Q: What does HISS give for an O vacancy with added 2 H near the interface of SiO2 on the polar faces of 4H-SiC (model 3) (0.8 Å inside the amorphous SiO2 layer from interface 1, which it forms with the Si face ((0001)) of 4H-SiC) (remark: one site in one model; shallow levels aren't counted)?
A: The most stable defect charge state at the valence-band edge of 4H-SiC is 2 e and the thermodynamically stable charge state with the Fermi level at the 4H-SiC CBM is 0.00 e.